DFT results

We ran PBE on the (010) surface of WP2 in Cmc21 (5.6 Å film) and found that its average nearest-neighbor distance is 2.318 Å, its z_max − z_min of the slab's atomic positions is 4.616 Å and its separation of the closest pair of atoms is 2.239 Å.